{"formula": "As1 Mg1 Rh2", "sg": "#123", "xc": "r²SCAN", "bare intraband plasma frequency ħω_p [eV]": 5.82, "lowest principal unscreened plasma frequency [eV]": 4.99, "ħω of the lowest plasmon [eV]": 10.88, "solar absorptance of an opaque sample [%]": 40, "visible transmittance T_vis at a film thickness of 10 nm [%]": 20, "hyperbolic spectral bandwidth Δ(ħω) [eV]": 0.00}
{"formula": "Ge6 Rh7 Sc4", "sg": "#229", "xc": "r²SCAN", "bare intraband plasma frequency ħω_p [eV]": 2.87, "ħω of the lowest plasmon [eV]": 17.36, "solar absorptance of an opaque sample [%]": 48, "visible transmittance T_vis at a film thickness of 10 nm [%]": 19, "mean imaginary part of the interband dielectric function from 800 to 2500 nm": 18}
{"formula": "In1 Mg1 Pd1 Sc1", "sg": "#216", "xc": "r²SCAN", "bare intraband plasma frequency ħω_p [eV]": 2.43, "ħω of the lowest plasmon [eV]": 12.55, "quasi-static Q_LSPR (−ε_1/ε_2) at 633 nm": 0.13, "solar absorptance of an opaque sample [%]": 50, "visible transmittance T_vis at a film thickness of 10 nm [%]": 31, "mean imaginary part of the interband dielectric function from 800 to 2500 nm": 16}
{"formula": "Ba3 Cu1 Ga4", "sg": "#59", "xc": "r²SCAN", "bare intraband plasma frequency ħω_p [eV]": 2.05, "lowest principal unscreened plasma frequency [eV]": 0.92, "ħω of the lowest plasmon [eV]": 10.36, "solar absorptance of an opaque sample [%]": 48, "visible transmittance T_vis at a film thickness of 10 nm [%]": 28, "hyperbolic spectral bandwidth Δ(ħω) [eV]": 0.00}
{"formula": "Ti6NbRh5", "sg": "Immm", "xc": "r²SCAN", "bare intraband plasma frequency ħω_p [eV]": 3.71, "lowest principal unscreened plasma frequency [eV]": 2.96, "ħω of the lowest plasmon [eV]": 11.75, "quasi-static Q_LSPR (−ε_1/ε_2) at 633 nm": 0.16, "solar absorptance of an opaque sample [%]": 38, "visible transmittance T_vis at a film thickness of 10 nm [%]": 17}
{"formula": "Al1 Fe1 Ni1 Ru1", "sg": "#216", "xc": "r²SCAN", "bare intraband plasma frequency ħω_p [eV]": 4.79, "ħω of the lowest plasmon [eV]": 18.94, "solar absorptance of an opaque sample [%]": 44, "visible transmittance T_vis at a film thickness of 10 nm [%]": 16, "mean imaginary part of the interband dielectric function from 800 to 2500 nm": 18}
{"formula": "In1 La2 Mg1 N1", "sg": "#123", "xc": "r²SCAN", "bare intraband plasma frequency ħω_p [eV]": 2.15, "lowest principal unscreened plasma frequency [eV]": 2.07, "ħω of the lowest plasmon [eV]": 10.20, "solar absorptance of an opaque sample [%]": 50, "visible transmittance T_vis at a film thickness of 10 nm [%]": 28, "hyperbolic spectral bandwidth Δ(ħω) [eV]": 0.00}
{"formula": "Pd3CuAg2", "sg": "P-3m1", "xc": "r²SCAN", "bare intraband plasma frequency ħω_p [eV]": 6.34, "lowest principal unscreened plasma frequency [eV]": 5.75, "quasi-static Q_LSPR (−ε_1/ε_2) at 633 nm": 0.46, "solar absorptance of an opaque sample [%]": 33, "visible transmittance T_vis at a film thickness of 10 nm [%]": 28, "hyperbolic spectral bandwidth Δ(ħω) [eV]": 0.00}
{"formula": "ReTc2N", "sg": "P-6m2", "xc": "r²SCAN", "bare intraband plasma frequency ħω_p [eV]": 5.99, "lowest principal unscreened plasma frequency [eV]": 5.29, "ħω of the lowest plasmon [eV]": 15.08, "solar absorptance of an opaque sample [%]": 43, "visible transmittance T_vis at a film thickness of 10 nm [%]": 14, "hyperbolic spectral bandwidth Δ(ħω) [eV]": 0.00}
{"formula": "CsCl-type SmCd", "sg": "#221", "xc": "r²SCAN", "bare intraband plasma frequency ħω_p [eV]": 3.91, "ħω of the lowest plasmon [eV]": 8.84, "quasi-static Q_LSPR (−ε_1/ε_2) at 633 nm": 0.05, "solar absorptance of an opaque sample [%]": 46, "visible transmittance T_vis at a film thickness of 10 nm [%]": 29, "mean imaginary part of the interband dielectric function from 800 to 2500 nm": 24}
{"formula": "Au2 Mg7", "sg": "#164", "xc": "r²SCAN", "bare intraband plasma frequency ħω_p [eV]": 6.52, "lowest principal unscreened plasma frequency [eV]": 6.10, "ħω of the lowest plasmon [eV]": 10.21, "quasi-static Q_LSPR (−ε_1/ε_2) at 633 nm": 1.5, "solar absorptance of an opaque sample [%]": 18, "visible transmittance T_vis at a film thickness of 10 nm [%]": 23}
{"formula": "Al2 Sc1 Zr9", "sg": "#123", "xc": "r²SCAN", "bare intraband plasma frequency ħω_p [eV]": 2.73, "lowest principal unscreened plasma frequency [eV]": 2.27, "ħω of the lowest plasmon [eV]": 15.95, "quasi-static Q_LSPR (−ε_1/ε_2) at 633 nm": 0.23, "solar absorptance of an opaque sample [%]": 37, "visible transmittance T_vis at a film thickness of 10 nm [%]": 22}
{"formula": "Au4 La3 Zn2", "sg": "#38", "xc": "r²SCAN", "bare intraband plasma frequency ħω_p [eV]": 3.79, "lowest principal unscreened plasma frequency [eV]": 3.63, "ħω of the lowest plasmon [eV]": 11.81, "quasi-static Q_LSPR (−ε_1/ε_2) at 633 nm": 0.61, "solar absorptance of an opaque sample [%]": 38, "visible transmittance T_vis at a film thickness of 10 nm [%]": 32}
{"formula": "Au5 In1 Sc6", "sg": "#71", "xc": "r²SCAN", "bare intraband plasma frequency ħω_p [eV]": 4.11, "lowest principal unscreened plasma frequency [eV]": 3.94, "ħω of the lowest plasmon [eV]": 12.05, "quasi-static Q_LSPR (−ε_1/ε_2) at 633 nm": 0.06, "solar absorptance of an opaque sample [%]": 45, "visible transmittance T_vis at a film thickness of 10 nm [%]": 46}
{"formula": "Cu1 In1", "sg": "#12", "xc": "r²SCAN", "bare intraband plasma frequency ħω_p [eV]": 6.67, "lowest principal unscreened plasma frequency [eV]": 6.08, "ħω of the lowest plasmon [eV]": 12.48, "quasi-static Q_LSPR (−ε_1/ε_2) at 633 nm": 0.50, "solar absorptance of an opaque sample [%]": 26, "visible transmittance T_vis at a film thickness of 10 nm [%]": 13}
{"formula": "Ag2SbAsTe4", "sg": "P2/m", "xc": "r2SCAN+rVV10", "bare intraband plasma frequency ħω_p [eV]": 3.19, "lowest principal unscreened plasma frequency [eV]": 3.09, "ħω of the lowest plasmon [eV]": 15.86, "quasi-static Q_LSPR (−ε_1/ε_2) at 633 nm": 0.13, "solar absorptance of an opaque sample [%]": 31, "visible transmittance T_vis at a film thickness of 10 nm [%]": 6}
{"formula": "Au4 Ge4 Y3", "sg": "#71", "xc": "r²SCAN", "bare intraband plasma frequency ħω_p [eV]": 2.85, "lowest principal unscreened plasma frequency [eV]": 1.90, "ħω of the lowest plasmon [eV]": 13.33, "solar absorptance of an opaque sample [%]": 47, "visible transmittance T_vis at a film thickness of 10 nm [%]": 21, "hyperbolic spectral bandwidth Δ(ħω) [eV]": 0.00}
{"formula": "CaMgPt2Ga", "sg": "I-4m2", "xc": "r²SCAN", "bare intraband plasma frequency ħω_p [eV]": 5.53, "lowest principal unscreened plasma frequency [eV]": 5.28, "ħω of the lowest plasmon [eV]": 11.10, "quasi-static Q_LSPR (−ε_1/ε_2) at 633 nm": 0.44, "solar absorptance of an opaque sample [%]": 37, "visible transmittance T_vis at a film thickness of 10 nm [%]": 37}
{"formula": "Ga4 Mg1 Rh2", "sg": "#136", "xc": "r²SCAN", "bare intraband plasma frequency ħω_p [eV]": 4.20, "lowest principal unscreened plasma frequency [eV]": 3.78, "ħω of the lowest plasmon [eV]": 14.51, "solar absorptance of an opaque sample [%]": 47, "visible transmittance T_vis at a film thickness of 10 nm [%]": 23, "hyperbolic spectral bandwidth Δ(ħω) [eV]": 0.00}
{"formula": "Ca1 In3 Rh2", "sg": "#63", "xc": "r²SCAN", "bare intraband plasma frequency ħω_p [eV]": 3.75, "lowest principal unscreened plasma frequency [eV]": 2.88, "ħω of the lowest plasmon [eV]": 11.59, "quasi-static Q_LSPR (−ε_1/ε_2) at 633 nm": 0.21, "solar absorptance of an opaque sample [%]": 42, "visible transmittance T_vis at a film thickness of 10 nm [%]": 37}
{"formula": "Au2 Mg3 Rh1 Y3", "sg": "#189", "xc": "r²SCAN", "bare intraband plasma frequency ħω_p [eV]": 3.43, "lowest principal unscreened plasma frequency [eV]": 2.67, "ħω of the lowest plasmon [eV]": 5.04, "quasi-static Q_LSPR (−ε_1/ε_2) at 633 nm": 0.35, "solar absorptance of an opaque sample [%]": 37, "visible transmittance T_vis at a film thickness of 10 nm [%]": 33}
{"formula": "Au2 Ba1 Ga2 Hf1", "sg": "#187", "xc": "r²SCAN", "bare intraband plasma frequency ħω_p [eV]": 3.23, "lowest principal unscreened plasma frequency [eV]": 1.84, "ħω of the lowest plasmon [eV]": 11.95, "solar absorptance of an opaque sample [%]": 50, "visible transmittance T_vis at a film thickness of 10 nm [%]": 29, "hyperbolic spectral bandwidth Δ(ħω) [eV]": 0.00}
{"formula": "In5 Mg5 Sn2", "sg": "#12", "xc": "r²SCAN", "bare intraband plasma frequency ħω_p [eV]": 6.99, "lowest principal unscreened plasma frequency [eV]": 6.65, "ħω of the lowest plasmon [eV]": 11.82, "quasi-static Q_LSPR (−ε_1/ε_2) at 633 nm": 1.1, "solar absorptance of an opaque sample [%]": 16, "visible transmittance T_vis at a film thickness of 10 nm [%]": 12}
{"formula": "Sc2ZnAl3", "sg": "Pmm2", "xc": "r²SCAN", "bare intraband plasma frequency ħω_p [eV]": 4.34, "lowest principal unscreened plasma frequency [eV]": 3.82, "ħω of the lowest plasmon [eV]": 14.75, "solar absorptance of an opaque sample [%]": 44, "visible transmittance T_vis at a film thickness of 10 nm [%]": 26, "hyperbolic spectral bandwidth Δ(ħω) [eV]": 0.00}
{"formula": "Ba3 Pt4 Sb4", "sg": "#71", "xc": "r2SCAN+rVV10", "bare intraband plasma frequency ħω_p [eV]": 3.17, "lowest principal unscreened plasma frequency [eV]": 1.92, "ħω of the lowest plasmon [eV]": 11.67, "quasi-static Q_LSPR (−ε_1/ε_2) at 633 nm": 0.24, "solar absorptance of an opaque sample [%]": 49, "visible transmittance T_vis at a film thickness of 10 nm [%]": 41}
{"formula": "Ga7 Sr1", "sg": "#12", "xc": "r²SCAN", "bare intraband plasma frequency ħω_p [eV]": 4.29, "lowest principal unscreened plasma frequency [eV]": 2.68, "ħω of the lowest plasmon [eV]": 12.77, "quasi-static Q_LSPR (−ε_1/ε_2) at 633 nm": 0.36, "solar absorptance of an opaque sample [%]": 29, "visible transmittance T_vis at a film thickness of 10 nm [%]": 12}
{"formula": "Au2 Cu8 Si1", "sg": "#12", "xc": "r²SCAN", "bare intraband plasma frequency ħω_p [eV]": 6.85, "lowest principal unscreened plasma frequency [eV]": 6.61, "quasi-static Q_LSPR (−ε_1/ε_2) at 633 nm": 1.4, "solar absorptance of an opaque sample [%]": 23, "visible transmittance T_vis at a film thickness of 10 nm [%]": 38, "hyperbolic spectral bandwidth Δ(ħω) [eV]": 0.00}
{"formula": "Sc6Pd5Cu", "sg": "Immm", "xc": "r²SCAN", "bare intraband plasma frequency ħω_p [eV]": 5.65, "lowest principal unscreened plasma frequency [eV]": 5.30, "ħω of the lowest plasmon [eV]": 10.99, "quasi-static Q_LSPR (−ε_1/ε_2) at 633 nm": 0.90, "solar absorptance of an opaque sample [%]": 37, "visible transmittance T_vis at a film thickness of 10 nm [%]": 59}
{"formula": "Cu1 Ga2 Sc2", "sg": "#127", "xc": "r²SCAN", "bare intraband plasma frequency ħω_p [eV]": 3.56, "lowest principal unscreened plasma frequency [eV]": 3.42, "ħω of the lowest plasmon [eV]": 14.29, "quasi-static Q_LSPR (−ε_1/ε_2) at 633 nm": 0.11, "solar absorptance of an opaque sample [%]": 43, "visible transmittance T_vis at a film thickness of 10 nm [%]": 27}
{"formula": "YCoRh2C", "sg": "P4/mmm", "xc": "r²SCAN", "bare intraband plasma frequency ħω_p [eV]": 1.76, "lowest principal unscreened plasma frequency [eV]": 1.62, "ħω of the lowest plasmon [eV]": 11.72, "solar absorptance of an opaque sample [%]": 48, "visible transmittance T_vis at a film thickness of 10 nm [%]": 22, "hyperbolic spectral bandwidth Δ(ħω) [eV]": 0.00}
{"formula": "Ni6AuZnN2", "sg": "Fm-3m", "xc": "r²SCAN", "bare intraband plasma frequency ħω_p [eV]": 3.83, "ħω of the lowest plasmon [eV]": 14.83, "solar absorptance of an opaque sample [%]": 49, "visible transmittance T_vis at a film thickness of 10 nm [%]": 42, "mean imaginary part of the interband dielectric function from 800 to 2500 nm": 27}
{"formula": "Al3 Ca3 Cu1 Si2", "sg": "#189", "xc": "r²SCAN", "bare intraband plasma frequency ħω_p [eV]": 2.44, "lowest principal unscreened plasma frequency [eV]": 2.26, "ħω of the lowest plasmon [eV]": 13.84, "quasi-static Q_LSPR (−ε_1/ε_2) at 633 nm": 0.01, "solar absorptance of an opaque sample [%]": 44, "visible transmittance T_vis at a film thickness of 10 nm [%]": 18}